{"formula": "reaction of GeCl4 with CH3OH to form GeCl3OCH3 and HCl in the gas phase", "xc": "r²SCAN-D4//ωB97X-D3(BJ)", "ΔrH(298 K) [kJ mol⁻¹]": 14.5}
{"formula": "gas-phase reaction Ti(CH3CH(CH3)O)4 → Ti(CH3CH(CH3)O)3(CH3CHO) + CH3", "xc": "ωB97M(2)//PBE0-D3(BJ)", "remark": "not checked against measurements", "ΔrH(298 K) [kJ mol⁻¹]": 360.2}
{"formula": "the gas-phase reaction V(NMe2)4 → VH(NMe2)3 + MeN=CH2", "xc": "r²SCAN-D4//PBE0-D3(BJ)", "remark": "not checked against measurements", "ΔH_rxn at 298 K [kJ mol⁻¹]": 201.1}
{"formula": "the gas-phase reaction Rh(EtCp)(chd) → Rh(cyclo[CH2CHCHCHCHCH]) + cyclo[C(CH2CH3)CHCH2CHCH]", "case": "chd: 1,3-cyclohexadiene", "xc": "ωB97M-V//PBE0-D3(BJ)", "remark": "not checked against measurements; a ground state's spin is unsure", "ΔrH(298 K) [kJ mol⁻¹]": 344.6}
{"formula": "gas-phase ligand exchange Ru(Me-amd)2(CO)2 + Si2H6 → RuH(Me-amd)(CO)2 + CH3NC(CH3)N(CH3)SiH2SiH3", "case": "Me-amd: N,N'-dimethylacetamidinate", "xc": "PBE0-D3(BJ)//ωB97X-D3(BJ) (ωB97X-V for some structures)", "remark": "not checked against measurements", "ΔrH(298 K) [kJ mol⁻¹]": 7.5}
{"formula": "gas-phase reaction AlMe2Cl + NH3 → AlMe2(NH2) + HCl", "xc": "CCSD(T)//PBE0-D3(BJ)", "remark": "not checked against measurements", "ΔH_rxn at 298 K [kJ mol⁻¹]": 69.6}
{"formula": "gas-phase ligand-exchange reaction MoOF4 + SiH2Cl2 → MoH(O)F3 + SiHCl2F", "xc": "r²SCAN-D4//ωB97X-D3(BJ)", "remark": "not checked against measurements", "ΔrH(298 K) [kJ mol⁻¹]": -16.8}
{"formula": "gas-phase oxidative addition Ru(CH3)Cp(CO) + NH3 → RuH(CH3)(NH2)Cp(CO)", "xc": "r²SCAN-D4//ωB97X-D3(BJ)", "remark": "the same calculation in ωB97M-V missed its lab check on transition metals' reaction enthalpies; a species has a lower, rearranged form", "ΔrH(298 K) [kJ mol⁻¹]": -6.5}
{"formula": "gas-phase reaction CH3C(O)OH + cyclo[NHSiH2NHSiH2] → CH3C(O)OSiH2NHSiH2NH2", "case": "second reactant: a molecular model of a silazane ring of two Si; surface modeled: silicon nitride", "xc": "r²SCAN-D4//ωB97X-D3(BJ)", "remark": "not checked against measurements; a structure keeps a stray imaginary mode", "ΔrH(298 K) [kJ mol⁻¹]": -141.8}
{"formula": "gas-phase reaction WCp2H2 + NH3 → WCpH2(NH2) + CpH", "xc": "CCSD(T)//PBE0-D3(BJ)", "remark": "not checked against measurements", "ΔH_rxn at 298 K [kJ mol⁻¹]": 205.0}
{"formula": "gas-phase reaction Si(CH3)3(N(CH3)2) + Si(OH)3(Si(OH)3) → Si(CH3)3(Si(OH)3) + Si(OH)3(N(CH3)2)", "case": "second reactant: a molecular model of an oxygen vacancy, which is an Si-Si bond; surface modeled: silica", "xc": "PBE0-D3(BJ)//ωB97X-D3(BJ)", "remark": "not checked against measurements", "ΔrH(298 K) [kJ mol⁻¹]": -19.5}
{"formula": "gas-phase ligand exchange Ti(N(CH3)2)4 + SiH2Cl2 → Ti(N(CH3)2)3Cl + SiH2ClN(CH3)2", "xc": "PW6B95-D3(BJ)//ωB97X-D3(BJ)", "remark": "not checked against measurements", "ΔrH(298 K) [kJ mol⁻¹]": -88.6}
{"formula": "gas-phase reaction Mo(NEtMe)5 → MoH(NEtMe)4 + MeN=CHMe", "xc": "PBE0-D3(BJ)", "remark": "not checked against measurements", "ΔH_rxn at 298 K [kJ mol⁻¹]": 102.4, "reaction entropy at 298 K and 1 bar [J/(mol K)]": 201}
{"formula": "gas-phase ligand-exchange reaction MoO2F2 + AlH(CH3)2 → MoH(O)2F + Al(CH3)2F", "xc": "ωB97M-V//ωB97X-D3(BJ)", "remark": "not checked against measurements", "ΔrH(298 K) [kJ mol⁻¹]": -74.6, "ΔG_rxn (100 °C, 1 bar) [kJ mol⁻¹]": -78.5, "ΔG_rxn (200 °C, 1 bar) [kJ mol⁻¹]": -79.4, "ΔG_rxn (300 °C, 1 bar) [kJ mol⁻¹]": -80.3, "ΔG_rxn (400 °C, 1 bar) [kJ mol⁻¹]": -81.2}
{"formula": "gas-phase reaction AlMe2Cl + HF → AlMe2F + HCl", "xc": "r²SCAN-D4//PBE0-D3(BJ)", "ΔH_rxn at 298 K [kJ mol⁻¹]": -23.4}
{"formula": "CuH(acac) + AlH2(acac) product channel of the gas-phase Cu(acac)2 + AlH3 reaction", "case": "acac: acetylacetonate", "xc": "PW6B95-D3(BJ)//ωB97X-D3(BJ)", "remark": "not checked against measurements", "ΔrH(298 K) [kJ mol⁻¹]": -109.9}